First-principles data

Formula  Space group  Method  Computed band gap [eV]
InCaBr<sub>3</sub>  R3m  GW (G0W0@r2SCAN)  5.74
PbCs<sub>2</sub>F<sub>2</sub>Br<sub>2</sub>Cl<sub>2</sub>  Fmmm  TM  1.80